Simulation summary

According to r2SCAN, Gd₂Ni₂Al (Immm) has an E_surf for the lowest-energy termination of the most easily formed face of 0.90 J/m^2 and a work function ϕ of the energetically favoured termination of the easiest-to-form crystal face of 3.43 eV.

According to RPBE, Mg₂SbN(0001) surface (P6₃/mmc) has an E_ads(H) from RPBE of -0.33 eV.